First-principles data

## Ca1 Co1 Te4 Zn2 (space group #62)
r2SCAN results
E_f: -0.64 eV atom⁻¹

## B1 Fe1 Ga1 (space group #141)
r2SCAN results
cell volume per atom: 10.9 Å³/atom

## Cs2 H1 Sb1 (space group #63)
r2SCAN+rVV10 results
mass per unit volume: 4.24 g/cm^3
atomisation energy per atom: 2.16 eV atom⁻¹

## Na13 O18 Sn4 Tc1 (space group #5)
HSE06 results
calculated direct gap Eg^dir: 1.32 eV
calculated band gap in the presence of spin-orbit coupling: 1.28 eV

## Ca2 Fe2 N5 Ta1 (space group #12)
r2SCAN results
calculated direct gap Eg^dir: 1.15 eV

## Cr3 O7 Pt2 (space group #143)
r2SCAN results
site magnetic moment (max.): 2.38 Bohr magnetons
magnetization: 0.09 T
absolute value of the spin polarization at EF: 5 %
energy gain of the FM state over the most stable alternative spin configuration: -58 meV per magnetic atom

## MnInGaAlO6 (space group P31m)
r2SCAN, by a search for non-collinear orders results
net magnetisation with non-collinear spins allowed: 0.00 μB per formula unit

## Ba2 Fe1 N3 Sr1 (space group #11)
r2SCAN results
mass per unit volume: 5.10 g/cm^3
ΔE vs. competing phases: 13 meV per atom
atomisation energy per atom: 4.31 eV atom⁻¹

## ThTe2 (thorium ditelluride) (space group #189)
HSE06 results
calculated band gap: 0.00 eV

## Pr3Lu3CrSbTe (space group P-62m)
r2SCAN results
shear modulus: 35 GPa
Young's modulus of elasticity: 86 GPa

## B1 Os4 Re5 (space group #187), without spin polarization
r2SCAN results
E_f: -0.09 eV atom⁻¹

## As1 Fe1 Pd2 Zn1 (space group #129)
r2SCAN results
site magnetic moment (max.): 2.83 Bohr magnetons
magnetization: 0.00 T
absolute value of the spin polarization at EF: 0.00 %
energy gain of the FM state over the most stable alternative spin configuration: -155 meV per magnetic atom